Calculated properties

| compound | space group | case | theory | work function [eV] | experimental value |
|---|---|---|---|---|---|
| VFePt₂ (102) | P4/mmm | - | r²SCAN | 4.87 | - |
| SrHf₂N₃ (011̄2) | P3̄m1 | - | r²SCAN | 1.85 | - |
| RuSi₂ (001) | C2/m | - | r²SCAN | 4.93 | - |
| CsSc₃Ru₂Sn (001) | I4/mmm | - | GGA-PBEsol | 1.30 | - |
| Pt₄Cu₂ZnAl (011) | Cmmm | - | r²SCAN | 5.10 | - |
| BaNiCu₄ (112̄0) | P6̄m2 | nonmagnetic calculation | r²SCAN | 3.32 | - |
| ZrAu (001) | P4/nmm | - | r²SCAN | 4.71 | - |
| AgCd₈ (301) | I4/mmm | - | r²SCAN | 4.06 | - |
| Hf3GeSi5 | F222 | (031) surface | r²SCAN | 4.10 | - |
| Sc2SiAs | Cmcm | (010) surface | r2SCAN+rVV10 | 4.36 | - |
| HfZr₂TaC₂N₂ (021) | Cmmm | - | r²SCAN | 2.75 | - |
| Mn₄GeP (012) | Pnma | - | r²SCAN | 4.22 | - |
| SrIr2 | Fd-3m | (331) surface | r²SCAN | 3.03 | - |
| TcGe (201) | P2₁3 | - | r²SCAN | 4.58 | - |
| Ca3InO | Pm-3m | (211) surface | r²SCAN | 2.82 | - |
| Y₄HfN₅ (130) | I4 | - | r²SCAN | 1.74 | - |
| Cr₂SbO₆ (100) | P4₂/mnm | - | r²SCAN | 6.73 | - |
| Ti₃Ga₂B₄ (0001) | P6̄m2 | - | GGA-PBEsol | 4.41 | - |
| Ta₂VO₆ (100) | I4₁/amd | - | r²SCAN | 3.54 | - |
| SrCa₂Ni₃Ir₃ (001) | C2/m | - | r²SCAN | 2.32 | - |
| Nd2Ru5B4 | Fmmm | (130) surface | r²SCAN | 3.77 | - |
| Co6AlGe | P4/mmm | (001) surface | r²SCAN | 4.34 | - |
| NaTi₂O₃ (011̄1) | P3̄m1 | - | r²SCAN | 2.13 | - |
| LaNiZn (101̄2) | P6̄2m | nonmagnetic calculation | r²SCAN | 2.98 | - |
| Rh₅Si₄ (010) | P2₁/m | - | r²SCAN | 4.79 | - |
| LaNi₂Si₂ (103) | I4/mmm | nonmagnetic calculation | r²SCAN | 3.61 | - |
| NbGaSi (131) | Cmcm | - | r²SCAN | 4.36 | - |
| RhBiSb (010) | P2₁/c | - | r2SCAN+rVV10 | 4.57 | - |
| dimolybdenum nitride (101̄2) | P6₃/mmc | - | r²SCAN | 4.20 | Mo2N (phase not stated): work function = 5.33 eV |
| AcNiC₂ (010) | Cc | nonmagnetic calculation | r²SCAN | 2.49 | - |
| Ti3GeN2 | P63/mmc | (10-10) surface | r²SCAN | 3.30 | - |
| Ni8In3GaTaTe8 | P63/mmc | (10-10) surface, no spin | r2SCAN+rVV10 | 4.48 | - |